First-principles data

formula  space group  theory  single-crystal elastic constant C33 [GPa]  single-crystal elastic constant C44 [GPa]  Poisson's ratio (Voigt–Reuss–Hill average)  polycrystalline longitudinal elastic wave velocity vl [km/s]  vt (polycrystal) [km/s]  Debye temperature derived from elastic moduli [K]
Ba2RhAuN  P4/mmm  hybrid DFT (HSE06)  258.2  18.51  0.296  3.626  1.951  222.0